First-principles data

Calculations on the reaction of InH2Cl with H2 to form InH3 and HCl in the gas phase with ωB97X-D3(BJ) yield a r(In–H) for the bond formed in the first product of 1.72 angstrom, a Mayer bond order of the first product's new indium–hydrogen bond of 0.96, a q_Hirshfeld(In) in product 1 of 0.45 e, a distance between the newly bonded H and Cl atoms in the second product of 1.28 angstrom and a H-Cl Mayer BO (bond formed, product 2) of 0.99.